As diffusion along Si⁴⁺–O–Si⁴⁺ in a-SiO2 (model A, crossing 28, ∠Si–O–Si = 140°) / HSE / site energy difference (final site minus initial site): 0.220 eV
Si jump Si³⁺ → Ge → Si⁴⁺ with germanium in place of the bridging oxygen in Si(001)/SiO2 interface model A (across no. 2, Si-O-Si bond angle of 124°) / r2SCAN (CP2K, on a learned potential's structure) / site energy difference (final site minus initial site): 1.20 eV
lead atom hopping via Si⁰–Ge–O, where germanium takes the place of Si³⁺, in model A of the +2.5%-strained Si(001)–SiO2 interface (entry no. 2, Si–Si distance 2.33 Å, Si–O–Si angle 124°) / HSE06 (CP2K, on a learned potential's structure, mesh: 2) / site energy difference (final site minus initial site): -1.67 eV
B hopping along Si²⁺-Si³⁺-O at a Si(110)/SiO2 interface, model E (entry 42: Si-Si 2.34 Å, Si-O-Si 141°) with charge +1 / r2SCAN (VASP, relaxed, arrangements: 3, force limit: 0.02) / site energy difference (final site minus initial site): -0.260 eV
a-SiO2 model C with Po migrating around site 38 along O-Si(IV)-O (Si-O-Si = 127° and 138°) / HSE06 (VASP, on relaxed structures, arrangements: 3) / site energy difference (final site minus initial site): -2.14 eV
O moving by the Si⁰-Si²⁺-O route (entry no. 35, 2.37 Å Si-Si bond, 142° Si-O-Si bridge) in model A of the SiO2-on-Si(001) interface with +2.0% applied strain / HSE / site energy difference (final site minus initial site): 5.48 eV
(CH2)_O–Si⁴⁺–(CH2)_O hop of O at the +7.0%-strained Si(001)–SiO2 interface (model A, around no. 10, θ(Si–O–Si) = 134°, 118°) / HSE / site energy difference (final site minus initial site): -0.400 eV / activation energy for migration: 4.31 eV
cesium moving from the NH-substituted O site past Si⁴⁺ to O in non-crystalline SiO2 (model A, Si–O–Si angles of 154° and 141° around site 116) / HSE06 (VASP, on a learned potential's structure) / site energy difference (final site minus initial site): 1.34 eV
interfacial germanium migration via the Si⁰-Si²⁺-O route in Si(001)/SiO2 (structural model A, entry 32, d_Si-Si = 2.36 Å, θ_Si-O-Si = 142°) / HSE / site energy difference (final site minus initial site): 0.280 eV
Si hopping along B(for Si⁰)-Si²⁺-O at a Si(001)/SiO2 interface, model A (entry 24: Si-Si 2.32 Å, Si-O-Si 139°) / HSE / site energy difference (final site minus initial site): -0.970 eV
Si hopping along Si⁴⁺-S(for O)-Si⁴⁺ in amorphous SiO2, model B (across 9: Si-O-Si 129°) at -3.9% strain with charge +1 / HSE06 (CP2K, on relaxed structures, arrangements: 3, force limit: 0.015, mesh basis: TZV2P) / site energy difference (final site minus initial site): 0.230 eV
H hopping along O-Si⁴⁺-O at a thick Si(001)/SiO2 interface, model D (around 16: Si-O-Si 131° and 139°) / r2SCAN (VASP, relaxed, arrangements: 3) / site energy difference (final site minus initial site): 0.610 eV
model B of the Si(110)–SiO2 interface with one silicon atom moving along the O–Si⁴⁺–O unit around site 22 (Si–O–Si = 138° and 142°) / HSE / site energy difference (final site minus initial site): 0.570 eV
Te hopping along O-Si⁴⁺-AlH(for O) at a Si(001)/SiO2 interface, model B (around 30: Si-O-Si 153° and 157°) / r2SCAN (VASP, relaxed, force limit: 0.015) / site energy difference (final site minus initial site): -2.10 eV
P hop at the -1.2%-strained Si(110)-SiO2 interface (model A, entry 29, path Si1+ → Si1+ → O, Si-Si = 2.38 Å, Si-O-Si = 143 deg) / HSE / site energy difference (final site minus initial site): 0.720 eV
Sn migration along O-Si⁴⁺-O in amorphous SiO2 under +1.5% strain (model E, around site 32, Si-O-Si angles 120° and 133°) / HSE / site energy difference (final site minus initial site): 0.500 eV